{"formula": "Mo2GdSbO9", "sg": "#15", "xc": "r²SCAN shifted to the HSE06 gap", "refractive index at 589 nm at 60° to the c axis": 2.09, "refractive index along the b axis at 589 nm": 2.09, "RI at 589 nm (vibration direction 26° from a)": 2.12}
{"formula": "LiKRbAs", "sg": "#160", "xc": "r²SCAN+rVV10 shifted to the HSE06 gap", "ordinary refractive index at 589 nm": 2.80, "index of refraction along c at a wavelength of 589 nm": 3.68}
{"formula": "La2IrZn", "sg": "P21/m", "xc": "r2SCAN", "unscreened free-carrier plasma energy ħω_p [eV]": 3.63, "minimum unscreened plasma energy over polarizations [eV]": 3.13, "lowest plasmon excitation energy [eV]": 12.20, "−ε1/ε2 at 633 nm": 0.25, "solar energy absorption of an opaque layer [%]": 41, "visible light transmission (VLT) through a 10 nm film [%]": 35}
{"formula": "PtTaTi2N", "sg": "#123", "xc": "r2SCAN", "TC [K]": 93, "T_MFA [K]": 115, "asymptotic Curie temperature [K]": 115, "magnon band width [meV]": 228}
{"formula": "Rh4Cu3LaO12", "sg": "#204", "xc": "r²SCAN+U", "magnetic moment on the copper atom [Bohr magnetons]": 0.64, "magnetic moment on the rhodium atom [Bohr magnetons]": 0.41, "magnetic moment on the oxygen atom [Bohr magnetons]": 0.17}
{"formula": "Ga2Ir2CoMnV2", "sg": "#115", "xc": "r2SCAN", "EFG Vzz (V) [×10²¹ V/m²]": -0.91, "quadrupole asymmetry parameter for vanadium": 0.51, "absolute value of eQV_zz/h at the vanadium nucleus [MHz]": 1.15, "V NQR frequency ν_NQR (highest line) [MHz]": 0.239, "EFG Vzz (Mn) [×10²¹ V/m²]": -0.38, "quadrupole asymmetry parameter for manganese": 0.00}
{"formula": "ZnAg6F8", "sg": "#148", "xc": "r²SCAN + SOC", "r2SCAN-calculated gap including spin-orbit effects [eV]": 0.81}
{"formula": "AlPd5Sc6", "sg": "#65", "xc": "r2SCAN", "atomic volume [Å^3/atom]": 18.2}
{"formula": "LaSc5Ag4", "sg": "P4/mmm", "xc": "r2SCAN", "EFG Vzz (La) [×10²¹ V/m²]": -15.1, "quadrupole asymmetry parameter for lanthanum": 0.00, "absolute value of eQV_zz/h at the lanthanum nucleus [MHz]": 75.3, "La NQR frequency ν_NQR (highest line) [MHz]": 16.1}
{"formula": "Os2K3RbO6", "sg": "#147", "case": "189Os Mössbauer spectrum", "xc": "r2SCAN", "Os isomer shift relative to a ¹⁸⁹Ir source [mm/s]": -2.64}
{"formula": "BiCsSeS", "sg": "#160", "xc": "r²SCAN+rVV10", "absolute value of eQV_zz/h at the sulfur nucleus [MHz]": 3.68, "S NQR frequency ν_NQR (highest line) [MHz]": 1.84}
{"formula": "NiTi6Te2", "sg": "#189", "xc": "r2SCAN", "unscreened free-carrier plasma energy ħω_p [eV]": 2.47, "minimum unscreened plasma energy over polarizations [eV]": 0.92, "lowest plasmon excitation energy [eV]": 17.82, "−ε1/ε2 at 633 nm": 0.05, "solar energy absorption of an opaque layer [%]": 43, "visible light transmission (VLT) through a 10 nm film [%]": 25}
{"formula": "C8H5F2N3S", "sg": "P21/c", "xc": "r²SCAN+rVV10", "carbon 2p occupation number per atom": 2.6, "normalized first moment of the occupied C 2p projected density of states about the VBM [eV]": -5.65, "hydrogen 1s occupation number per atom": 0.6, "normalized first moment of the occupied H 1s projected density of states about the VBM [eV]": -6.88, "nitrogen 2p occupation number per atom": 3.6, "normalized first moment of the occupied N 2p projected density of states about the VBM [eV]": -4.79}
{"formula": "VPaAlO6", "sg": "#149", "xc": "r2SCAN", "VBM offset between the two spin channels [eV]": 1.82, "E_CBM(opposite spin) − E_CBM [eV]": 0.55}
{"formula": "Zn2AsAt", "sg": "#122", "xc": "r²SCAN+rVV10", "absolute value of eQV_zz/h at the arsenic nucleus [MHz]": 6.22, "As NQR frequency ν_NQR (highest line) [MHz]": 3.11, "EFG Vzz (At) [×10²¹ V/m²]": -14.4, "quadrupole asymmetry parameter for astatine": 0.00}
{"formula": "FeZrHf", "sg": "#12", "xc": "r2SCAN", "plasma energy ħω_p [eV]": 2.14, "vF,rms [×10⁵ m/s]": 2.10, "ρ·λ [×10⁻¹⁶ Ω m²]": 24.4, "smallest principal plasma frequency [eV]": 1.62, "largest intraband plasma frequency [eV]": 2.63, "ρλ along the most favorable axis [×10⁻¹⁶ Ω m²]": 16.9}
{"formula": "Ta2Co3Zn2", "sg": "R-3m", "xc": "r2SCAN", "tantalum 5d occupation number per atom": 4.2, "centre of gravity of the occupied Ta 5d states with respect to the Fermi energy [eV]": -2.89, "cobalt 3d occupation number per atom": 7.9, "centre of gravity of the occupied Co 3d states with respect to the Fermi energy [eV]": -2.11, "zinc 3d occupation number per atom": 9.9, "centre of gravity of the occupied Zn 3d states with respect to the Fermi energy [eV]": -7.30}
{"formula": "C32H36FeN4", "sg": "#2", "xc": "r²SCAN+rVV10 shifted to the HSE06 gap", "refractive index for 589 nm light polarised at an angle of 42° to the b-axis": 1.62, "refractive index at 589 nm at 14° to the c axis": 2.81, "RI at 589 nm (vibration direction 40° from a)": 3.23}
{"formula": "Sn2Ru2CeLa", "sg": "#8", "xc": "r2SCAN", "atomic volume [Å^3/atom]": 23.6}
{"formula": "Ni6CoFe", "sg": "#123", "xc": "r2SCAN", "plasma energy ħω_p [eV]": 6.50, "vF,rms [×10⁵ m/s]": 4.46, "ρ·λ [×10⁻¹⁶ Ω m²]": 7.81, "smallest principal plasma frequency [eV]": 6.30, "largest intraband plasma frequency [eV]": 6.60, "ρλ along the most favorable axis [×10⁻¹⁶ Ω m²]": 7.57}
{"formula": "Na5SrTaP4", "sg": "Cc", "xc": "r2SCAN", "m* of holes at 4° from the normal to (001) [m_e]": 3.3, "effective mass of holes in the b direction [m_e]": 6.2, "valence-band hole effective mass at an angle of 4° to a [m_e]": 12}
{"formula": "ZnPr2BaO5", "sg": "#140", "xc": "r2SCAN", "energy spacing of the two uppermost valence bands [eV]": 0.00}
{"formula": "Os4TaTi5", "sg": "#123", "xc": "r2SCAN", "plasma energy ħω_p [eV]": 3.93, "vF,rms [×10⁵ m/s]": 4.40, "ρ·λ [×10⁻¹⁶ Ω m²]": 15.7, "smallest principal plasma frequency [eV]": 2.77, "largest intraband plasma frequency [eV]": 4.39, "ρλ along the most favorable axis [×10⁻¹⁶ Ω m²]": 12.6}
{"formula": "CoErGe", "sg": "#62", "xc": "r2SCAN", "EFG Vzz (Co) [×10²¹ V/m²]": -5.69, "quadrupole asymmetry parameter for cobalt": 0.71, "absolute value of eQV_zz/h at the cobalt nucleus [MHz]": 57.8, "Co NQR frequency ν_NQR (highest line) [MHz]": 11.7, "EFG Vzz (Ge) [×10²¹ V/m²]": -4.05, "quadrupole asymmetry parameter for germanium": 0.62}
{"formula": "AmZnFrSe3", "sg": "#63", "xc": "r²SCAN+rVV10", "transport spin polarisation [%]": 100}
{"formula": "BiYbBa2O6", "sg": "#148", "xc": "r2SCAN", "absolute value of eQV_zz/h at the bismuth nucleus [MHz]": 4.84, "Bi NQR frequency ν_NQR (highest line) [MHz]": 0.806, "EFG Vzz (O) [×10²¹ V/m²]": 8.42, "quadrupole asymmetry parameter for oxygen": 0.09, "absolute value of eQV_zz/h at the oxygen nucleus [MHz]": 5.21, "O NQR frequency ν_NQR (highest line) [MHz]": 1.56}
{"formula": "Ni3Sc2Ca", "sg": "#123", "xc": "r2SCAN", "EFG Vzz (Ca) [×10²¹ V/m²]": -2.76, "quadrupole asymmetry parameter for calcium": 0.00, "absolute value of eQV_zz/h at the calcium nucleus [MHz]": 2.72, "Ca NQR frequency ν_NQR (highest line) [MHz]": 0.584, "EFG Vzz (Sc) [×10²¹ V/m²]": 1.46, "quadrupole asymmetry parameter for scandium": 0.00}
{"formula": "ZnPdNiHf", "sg": "#119", "xc": "r2SCAN", "reflectivity (450 nm) [%]": 53, "reflectivity (550 nm) [%]": 53, "reflectivity (633 nm) [%]": 55, "reflectivity (650 nm) [%]": 55}
{"formula": "Ag2Mg6La", "sg": "#123", "xc": "r2SCAN", "spectral position of the reflectivity minimum [nm]": 620, "dip reflectance [%]": 73}
{"formula": "Co2Ti3WP6O24", "sg": "#146", "xc": "r²SCAN+U", "mean Bader atomic volume of cobalt [Å^3]": 10.9, "mean Bader atomic volume of titanium [Å^3]": 7.2, "mean Bader atomic volume of tungsten [Å^3]": 12.9, "mean Bader atomic volume of phosphorus [Å^3]": 2.8, "mean Bader atomic volume of oxygen [Å^3]": 15.2}
{"formula": "SnGa3Zn4Ca2", "sg": "#115", "xc": "r2SCAN", "remark": "metallic, and in good metals electrons carry most of the heat", "Pugh ratio (K/G)": 2.06, "longitudinal wave velocity [km/s]": 4.28, "shear wave velocity [km/s]": 2.33, "Debye sound velocity vD [km/s]": 2.60, "Debye temperature TD [K]": 286, "glass limit of κ_lat [W m-1 K-1]": 0.68}
{"formula": "CuHfSi", "sg": "#139", "xc": "r2SCAN", "atomic volume [Å^3/atom]": 15.1}